DFT results

When COOH on O-precovered Mo(110) (6.2 O/nm²) (1.12 nm² surface supercell) is calculated with rev-vdW-DF2, the shortest bond from adsorbate O to surface Mo is 2.21 Å, the shortest bond from adsorbate C to surface Mo is 2.10 Å, the O-C bond length within the adsorbate is 1.32 Å and the O-H bond length within the adsorbate is 0.99 Å.
When N(i) in iron (Fe) (Im-3m) (ferromagnetic state, most favorable site, N–Fe coordination number 6, N from gaseous N2) is calculated with RPBE (remark: this method missed its lab check on heats of solution), the solution energy (without zero-point energy) is 0.32 eV and the solution energy (with zero-point energy) is 0.34 eV.
When a V(O)-V(O) pair in bixbyite indium(III) oxide (minimum-energy configuration at every charge state) is calculated with HSE06 (remark: not checked against measurements), the relaxation volume (charge +2, Fermi level at the valence band top) is 2.7 Å³, the relaxation volume (charge +2, Fermi level at the conduction band bottom) is 14.5 Å³, the slope of the formation energy with tensile biaxial strain in the (001) plane (charge +2, Fermi level at the valence band top, minimum over orientations) is -44 meV/%, the slope of the formation energy with tensile biaxial strain in the (001) plane (charge +2, Fermi level at the valence band top, maximum over orientations) is -19 meV/%, the slope of the formation energy with tensile strain under uniaxial stress along [110] (charge +2, Fermi level at the valence band top, minimum over orientations) is -52 meV/% and the slope of the formation energy with tensile strain under uniaxial stress along [110] (charge +2, Fermi level at the valence band top, maximum over orientations) is 22 meV/%.
When the splitting of adsorbed BH2N(C(CH3)(NCH3))(CH3) into surface-bound BH2 and N,N'-dimethylacetamidinate fragments on the (111) face of nickel (Me-amd: N,N'-dimethylacetamidinate) is calculated with optB88-vdW//rev-vdW-DF2 (remark: not checked against measurements), the reaction energy (each species adsorbed separately) is 0.60 eV.
We ran rev-vdW-DF2 on CH2 on CH3-precovered Ru(0001) (6.9 CH3/nm²) (1.02 nm² surface supercell) and found that its shortest bond from adsorbate C to surface Ru is 2.06 Å, its shortest bond from adsorbate H to surface Ru is 1.78 Å and its longest C-H bond length within the adsorbate is 1.24 Å.
We ran PBE0-D3(BJ)//ωB97X-D3(BJ) on the dissociative attachment of a free electron to GeF2(OH) (gas phase, products GeF(OH)⁻ and F) (remark: not checked against measurements) and found that its thermochemical threshold energy at 0 K is 2.48 eV.
We ran PBE0-D3(BJ)//ωB97X-D3(BJ) on the gas-phase dissociative ionization e⁻ + SiMe3Br → SiMe2Br + CH3⁺ + 2 e⁻ (remark: not checked against measurements) and found that its thermochemical threshold energy at 0 K is 13.77 eV.
We ran transition-state theory on r2SCAN+rVV10 on HfCl4 adsorbed on a full inhibitor layer of hexafluoroacetylacetone (enol) (bound by Hhfac → C5HO2F6* + ½ H2; 2.0 per nm²), less one molecule per cell, on bare W(110) slab (1.48 nm² slab cell, gas phase at 10 Pa) (remark: not checked against measurements; with estimated vibrations) and found that its log10 of the equilibrium fractional coverage by the intact molecule, ignoring reactions (250 °C) is 0.0.
When an H atom (of a hydroxyl; nearest O at 0.984 and 1.85 Å; its O has Ga at 1.89 Å (which has 4 O), Zn at 2.03 Å (4 O)) at interstitial H (charge +1; as a hydroxyl; nearest metals Ga at 2.3 Å, Ga at 2.4 Å, Zn at 2.6 Å, Zn at 2.6 Å and Ga at 2.9 Å) in amorphous InGaZnO4 is calculated with HSE06 on r2SCAN geometries (remark: such values missed their lab check, which had only other elements; a learned potential made the glass), the quadrupole coupling C_Q of ²H is 0.236 MHz and the field-gradient asymmetry η is 0.08.
When cleavage of CH2CCH2* into CH2C* and CH2* on δ-Ni2Si(100) terminated by Ni (axis convention b < a < c) is calculated with optB88-vdW//rev-vdW-DF2 (remark: not checked against measurements), the reaction energy (each species adsorbed separately) is 0.42 eV.
When cyclo[CH(SiH)CHCHCHCH] adsorbed on Si-terminated C49-TiSi2(021) (axes a < c < b) is calculated with rev-vdW-DF2 (remark: this method missed its lab check), the formation energy (against SiH4(g), CH4(g) and H2(g)) is 4.60 eV.
When the polar Pca2₁ phase of Hf0.5Zr0.5O2 with 3.12 cat.% Ca and compensating vacancies on 1.56% of O sites (-2% biaxially strained (001) film, disorder represented by a single Zr16Hf15CaO63 SQS, concerted polarization flip, polar and spacer layers exchanging roles) is calculated with HSE06 on r2SCAN+rVV10 geometries, the computed band gap (at the transition state) is 5.41 eV.